1. fluorinated bixbyite In2O3(111), with 3.4 F per nm², top In atom (originally bonded to 3 O and 3 F) carrying 1 Br (the surface has 1 F fewer), 1.78 nm² cell: r2SCAN+rVV10 net Bader charge on the In atom 1.94 e, In atom outward displacement 0.02 Å, shortest In–surface bond length 2.09 Å, number of remaining In–surface bonds 5
2. bond cleavage in adsorbed SiHCl yielding SiH* + Cl* on the Mo/Si termination of tetragonal MoSi$_2$(110): RPBE//rev-vdW-DF2 (remark: not checked against measurements) ΔE$_{rxn}$ (species adsorbed separately) -0.18 eV
3. RuSi(110) (CsCl type, Ru/Si-terminated): cyclo[CH(SiCl$_2$)CHCHCHCH]* → cyclo[CH(SiCl)CHCHCHCH]* + Cl*: optB88-vdW//rev-vdW-DF2 (remark: the same calculation in rev-vdW-DF2 missed its lab check) activation barrier relative to the adsorbed reactant 0.67 eV
4. surface reaction CH$_2$CCC_ads → CH$_2$C_ads + C2_ads at the Co/Si-terminated (100) surface of CoSi: RPBE//rev-vdW-DF2 activation barrier relative to the adsorbed reactant 1.29 eV